{"compound": "PrBr3", "space_group": "Cmcm, No. 63", "method": "TASK", "maximum local spin moment [μB]": 1.887}
{"compound": "CoPt3GeSi3", "space_group": "Pm, No. 6", "method": "MACE-MPA-0 (machine-learned potential)", "incompressibility [GPa]": 177}